Computed values

We ran ωB97M-V//r2SCAN+rVV10 on the reaction O-H* + Ta(NMe2)5 → O-Ta(NMe2)4* + HNMe2 (first ligand exchange) on hydroxylated α-Al2O3(0001) surface (15.3 bridging OH nm⁻²) (periodic surface cell, 1.37 nm²) (remark: not checked against measurements; includes a rearrangement after desorption; other bonds change too) and found that its energy required to desorb the gaseous product is -0.47 eV.
We ran ωB97M-V//r2SCAN+rVV10 with a CCSD(T) cluster correction on the etch step (*Si)SiCl3 + HF(g) → *SiH + SiCl3F(g) (HF breaking the last Si-Si back bond) on Si(111) whose top-layer Si atoms each carry one H (1.15 nm^2 surface supercell) (remark: not checked against measurements) and found that its adsorption energy E_ads prior to reaction, with negative values for exothermic adsorption is -0.17 eV, its energy of the separated products relative to the separated reactants is -0.93 eV, its energy of reaction from the isolated reactants to the adsorbed products, without desorption is -1.11 eV and its E_des(product) is 0.18 eV.
We ran HSE06 on r2SCAN geometries on an O atom (bonded to 4 In; 2.34 Å from the defect) at an O vacancy (charge +2; the missing O was bonded to 3 In and 1 Ga; nearest metals Ga at 1.6 Å, In at 2.1 Å, In at 2.5 Å, In at 2.8 Å and In at 3.3 Å) in amorphous oxide with a metal composition of In:Ga:Zn = 4:1:1 (remark: such values missed their lab check; a learned potential made the glass) and found that its C_Q (e²qQ/h) of ¹⁷O is 2.25 MHz.
We ran CCSD(T)//ωB97X-D3(BJ) on the gas-phase dissociation Ru(C2H4)(CO)2 → Ru(C2H4)(CO) + CO (remark: not checked against measurements; a ground state's spin is unsure) and found that its D_0 is 1.79 eV.
When a polycrystalline C54 TiSi2 interconnect line with no liner (aspect ratio of 2, T = 295 K, totally diffuse walls, grain length matching line width) is calculated with r2SCAN + a Boltzmann-Landauer line model (remark: not checked against measurements; some of the line model's inputs missed their lab checks; the comparison may favor copper), the ratio of line resistance to that of Cu with a 2 nm liner, 10 nm trench is 1.88, the ratio of line resistance to that of Cu with a 2 nm liner, 20 nm trench is 3.47 and the ratio of line resistance to that of Cu with a 2 nm liner, 50 nm trench is 4.98.
When the etch step (*O)3Si(OH) + HCl(g) → (*O)3SiCl + H2O(g) (HCl replacing OH) on α-quartz SiO2(10-10) with 7.6 vicinal silanols per nm² (supercell cross-section 1.31 nm²) is calculated with HSE06-D3(BJ)//r2SCAN+rVV10 with a CCSD(T) cluster correction (remark: not checked against measurements), the adsorption energy ΔE_ads of the unreacted species (more negative = more strongly bound) is -0.41 eV, the E_rxn (non-interacting products minus non-interacting reactants) is 0.62 eV, the ΔE_rxn from isolated reactants to adsorbed products (before desorption) is 0.00 eV and the E_des of the gaseous product is 0.62 eV.
When an O atom (bonded to 1 In, 2 Ga and 1 Zn at 1.91 to 2.20 Å) in a-InGaZnO4 obtained at a quenching rate of 270 K ps⁻¹ (defect-free, melt-quenched sample 1) is calculated with HSE06 on r2SCAN geometries (remark: such values missed their lab check; a learned potential made the glass), the C_Q (e²qQ/h) of ¹⁷O is 0.95 MHz.
When gaseous HfMeF (name: fluoro(methyl)hafnium) is calculated with ωB97M-V without VV10//ωB97X-D3(BJ) (remark: the spin-orbit correction may lower a closed shell slightly too much), the total dipole moment is 1.51 D.
When the gas-phase reaction CoCp(CO)(NH3) → CoCp(NH3) + CO is calculated with PBE0-D3(BJ) (remark: this method missed its lab check; a ground state's spin is unsure), the BDE at 298 K is 127.4 kJ mol⁻¹ and the reaction entropy at a temperature of 298 K and a pressure of 1 bar is 141 J/(mol K).
When ZnO in the NaCl (B1) structure containing 25% magnesium on the metal sites (zero external stress, random alloy modelled by one Zn36Mg12O48 SQS) is calculated with HSE06 on r2SCAN+rVV10 geometries (remark: not checked against measurements), the valence band offset relative to the wurtzite phase (anion-aligned) is 0.16 eV and the lowest unoccupied level relative to that of the wurtzite phase, aligned at the anions is 0.55 eV.
When Ge_Si in β-silicon nitride (P63/m, hexagonal) (neutral defects, 1 × 10²⁰ cm⁻³, directionally averaged) is calculated with HSE06 (partly with r2SCAN force constants) + T-matrix and Boltzmann transport (remark: the same calculation in r2SCAN missed its lab check; this method makes the pure crystal's conductivity far too high), the κL at 200 K is 158 W/m·K, the κL at 400 K is 82.7 W/m·K and the κL at 600 K is 57.2 W/m·K.
We ran harmonic transition-state theory on optB88-vdW//rev-vdW-DF2 on the dissociation Al(C2H5)(acac)* → Al(C2H5)* + acac* on the Al/Co-terminated CoAl(110) surface (acac: acetylacetonate) (remark: the same calculation in rev-vdW-DF2 missed its lab check on barriers; the saddle has no imaginary mode on a rigid slab; DFT didn't follow the whole path) and found that its lg(k_rev/s⁻¹) at 300 °C, site-normalised, unit coverages is 10.8.
We ran harmonic transition-state theory on RPBE//rev-vdW-DF2 on the reaction CHCHO* → HCO* + CH* on Mo(111) and found that its 200 °C forward rate constant, log10(k/s⁻¹) is 2.9, its 300 °C forward rate constant, log10(k/s⁻¹) is 4.6, its 400 °C forward rate constant, log10(k/s⁻¹) is 5.8 and its lg(k_rev/s⁻¹) at 300 °C, site-normalised, unit coverages is 8.1.
When the reaction RhCl(PF3)2* + Si* → Rh(PF3)2* + SiCl* on Si-terminated MnP-type RhSi(011) (axes b < a < c) is calculated with harmonic transition-state theory on optB88-vdW//rev-vdW-DF2 (remark: the same calculation in rev-vdW-DF2 missed its lab check on barriers), the lg(k_rev/s⁻¹) at 300 °C, site-normalised, unit coverages is 7.6.
We ran RPBE on rescaled rev-vdW-DF2 geometries on In in place of one Ni atom 0.5 Å below the Ni/Si-terminated NiSi(111) surface (axes b < a < c) (remark: the same calculation in rev-vdW-DF2 missed its lab check on pure metals; a host atom moved far off its site; reference state: metastable, as a structure with a displaced host atom lies over 1 eV lower) and found that its energy of segregation from the corresponding site 4.0 Å deep to this site (negative if favorable) is -2.88 eV.
We ran ωB97M-V//ωB97X-D3(BJ) on gaseous MoO2(NMe2)⁺ (cation of: (dimethylamido)dioxomolybdenum) and found that its spin multiplicity of the ground state is 1.
We ran r2SCAN+rVV10 on the reaction N-AlCl2* + H → N-AlCl* + HCl (ligand's removal by a hydrogen atom; following N-H* + AlCl3 → N-AlCl2* + HCl; the grafted Al is bonded to one N and two NH2 of the surface) on AlN(10-10), with one NH2 on each top Al and one H on each top N (0.93 nm² cell) and found that its Bader atomic charge Q(Al) of the reacting atom in the transition-state structure is 2.11 e, its Bader atomic charge Q(Cl) of the reacting atom in the transition-state structure is -0.49 e and its Bader atomic charge Q(H) of the reacting atom in the transition-state structure is 0.13 e.
When tetragonal (P42/nmc) ZrO2 co-doped with 3.12 at.% Zn and 3.12 at.% W (cation basis) (zero external stress, random alloy modelled by one Zr30ZnWO64 SQS) is calculated with r2SCAN (remark: the same calculation in r2SCAN+rVV10 missed its lab check), the one third of the trace of the static dielectric tensor at fixed strain is 58.1, the lowest principal static dielectric constant at constant strain is 19.0, the intermediate principal low-frequency dielectric constant at constant strain, ionic plus electronic is 74.6 and the maximum principal static dielectric constant, strain-clamped is 80.8.
When the initial uptake of tricarbonyl(2,3-dimethylbutadiene)ruthenium with no inhibitor on bare Ru(0001) versus amorphous Si3N4 with 4.3 NH2 and 4.3 NH per nm² (precursor at 10 Pa) is calculated with transition-state theory on optB88-vdW//r2SCAN+rVV10 (no better than guessing on published processes) (remark: r2SCAN+rVV10 missed its lab check on sticking probabilities; first steps on ideal surfaces, not a film's selectivity; one patch of a glass that a learned potential made; the slab has a lower form; this approach missed its lab check on selectivity; uptake on Ru(0001) may be too high), the log10 of the uptake rate ratio of Ru(0001) to Si3N4 at 150 °C is 14.2, the log10 of the uptake rate ratio of Ru(0001) to Si3N4 at 250 °C is 12.3 and the log10 of the uptake rate ratio of Ru(0001) to Si3N4 at 350 °C is 11.0.
We ran r2SCAN on interstitial O in amorphous In-Ga-Zn oxide (In:Ga:Zn = 10:1:1) (at a site where it rests at charge 0 as a peroxide ion, with O bonded to In at 2.12 Å, Ga at 2.15 Å, and O bonded to In at 2.17 Å, In at 2.18 Å) (remark: a learned potential made the glass; not checked against measurements, and a related check on crystals missed; one site in one model) and found that its transition level ε(0/2−) measured from the VBM is 0.45 eV.
We ran PBEsol on an isolated [100] wire in vacuum, 0.73 nm in diameter, of cobalt (Fm-3m, cubic) (periodic cell containing 14 atoms) and found that its broken-bond fraction of the ideal bulk-truncated structure (bulk bonds ≤ 2.94 Å) is 33 % and its fraction of undercoordinated atoms in the ideal bulk-cut structure is 86 %.
We ran a collision-limit estimate on r2SCAN-D4//PBE0-D3(BJ) with Lindemann falloff on the gas-phase reaction Ru(cymene)(chd) → Ru(chd) + cymene (chd: 1,3-cyclohexadiene, cymene: p-cymene) (remark: not checked against measurements) and found that its log10(k_max / s⁻¹) at 300 °C in 100 Pa N2, with k_max an upper bound on the rate constant is -8.2.
When H_i near the a-Hf0.5Zr0.5O2/a-SiO2 interface (within amorphous Hf0.5Zr0.5O2, 0.1 Å off interface 1, attached to 1 O in charge state q = +1, to 1 Hf in charge state q = -1) is calculated with HSE06 (remark: one site in one model), the integrated spin density in charge state -1 is 0.00 μB, the length of the shortest bond formed by the H atom, with Hf, charge state -1 is 1.804 Å and the Q(H) from IAO analysis, charge state -1 is -0.27 e.
When gaseous Ir(SiH3)(CO)2 (name: dicarbonyl(silyl)iridium) is calculated with binary-encounter-Bethe (BEB) theory on Hartree-Fock orbitals with an ωB97M-V threshold (remark: not checked against measurements; Hartree-Fock's electronic state may differ from DFT's), the peak electron-impact TICS is 15.4 Å² and the electron energy at the ionization cross section maximum is 77 eV.